DFT results

We ran DFT (LDA) on ZrSiS (No. 129) (+1% biaxial strain in the (001) plane, other dimensions held) and found that its elastic strain energy is 3.274 meV atom⁻¹ and its direction-averaged in-plane stress σip (positive for tension) is 3.454 GPa. Experiment gives unstrained MoNa2O4 (Fd-3m) an optical gap of 4.57 eV (absorption edge from [F(R)hv]^2 plot, UV-Vis diffuse reflectance). We ran PBE0@PBE on MoNa2O4 (No. 227) (-1.5% biaxial strain in the (111) plane) and found that its calculated VBM–CBM gap is 6.92 eV. We ran GW (G0W0@PBE) on Ti2CaBaO6 (No. 99) (+1.5% biaxial strain in the (001) plane) and found that its calculated lowest direct bandgap is 3.901 eV. We ran DFT-PBE on Al2CoCu (P4/mmm) and found that its average DOS within approximately ±0.2 eV of the Fermi level is 0.378 states/eV per atom, its mean magnitude of the group velocity on the Fermi surface is 5.559 10⁵ m/s, its spin polarization ratio near the Fermi energy is 3.15 % and its maximum site-projected spin moment is 0.481 Bohr magnetons. When SnGe4Si (P3m1) (-2.25% biaxial strain in the (11-20) plane) is calculated with DFT-r2SCAN, the atomic volume is 23.5 Å³ per atom. We ran DFT-PBE on ZnCo3C (No. 221) and found that its average DOS within approximately ±0.2 eV of the Fermi level is 0.767 states/eV per atom, its spin polarization ratio near the Fermi energy is -60.16 % and its maximum site-projected spin moment is 0.400 Bohr magnetons. When Zn7Nb6 (No. 166) (-4.5% biaxial strain in the (0001) plane) is calculated with DFT (LDA), the strain component in the direction normal to (0001) is 3.640 %. When KBiHf2O6 (Pmm2) (+3% uniaxial strain along [100]) is calculated with DFT-PBEsol, the σ (uniaxial, tension positive) is 6.413 GPa. When BaCd2Sb2 (P-3m1) is calculated with PET-OMAD-S (machine-learned potential), the atomic volume is 31.4 Å³ per atom. When RhCa2O4 (No. 64) is calculated with DFT-r2SCAN, the net spin moment is 0.14 μ_B/atom. We ran revPBE on fcc Ag (remark: doubtful) and found that its average DOS within approximately ±0.2 eV of the Fermi level is 0.276 states/eV per atom. We ran MACE-MPA-0 (machine-learned potential) on AlTiO3 (No. 161) and found that its c44 is 74.76 GPa, its polycrystalline Poisson's ratio ν (Hill average) is 0.319, its polycrystalline P-wave velocity is 8.487 km/s, its vt (polycrystal) is 4.375 km/s and its ΘD (elastic) is 685.7 K. When Ga2TaScAs2 (No. 22) (+1% biaxial strain in the (100) plane) is calculated with DFT-PBEsol, the atomic volume is 16.9 Å³ per atom. When a sheet of MoTe2 is calculated with DFT-r2SCAN, the ionization potential (IP) is 5.06 eV. We ran SevenNet-0 (machine-learned potential) on GeSn5N8 (No. 6) (remark: without LO-TO splitting) and found that its top zone-centre optical mode is 738 cm-1. When Mo2Se3Te (No. 44) is calculated with vdW-DF2, the hole eff. mass (directional harmonic avg.) is 1.129 m0. We ran DFT-PBE on a sheet of VSTe and found that its net spin moment is 0.25 μ_B/atom. When Ga2PAs (No. 46) is calculated with DFT (LDA), the ΔE relative to the R3m configuration is -0.842 meV atom⁻¹. We ran DFT-PBE on WVS3Te (No. 156) (on the lattice of TaWS3Te) and found that its calculated VBM–CBM gap is 0.00 eV. When Y2La4O9 (No. 146) (+0.5% biaxial strain in the (0001) plane) is calculated with DFT-PBEsol, the atomic volume is 15.1 Å³ per atom. When GaMo6As (No. 200) (+1% biaxial strain in the (001) plane) is calculated with PET-MAD-S 1.6 (machine-learned potential), the elastic strain energy is 3.679 meV atom⁻¹ and the direction-averaged in-plane stress σip (positive for tension) is 4.029 GPa. When Al5In (No. 10) (on the lattice of CdAl5) is calculated with DFT-PBE (remark: doubtful: the k-mesh, or the interpolation on it, may be too coarse), the average DOS within approximately ±0.2 eV of the Fermi level is 0.392 states/eV per atom. When Al2Mo3Nb3 (No. 155) (+2% biaxial strain in the (0001) plane) is calculated with DFT-PBEsol, the average DOS within approximately ±0.2 eV of the Fermi level is 0.917 states/eV per atom, the elastic strain energy is 11.02 meV atom⁻¹ and the direction-averaged in-plane stress σip (positive for tension) is 5.690 GPa. When TaNbC2 (P-6m2) is calculated with rSCAN (remark: doubtful: it includes the strain energy of another functional's geometry), the formation energy from the elements is -0.58 eV/atom.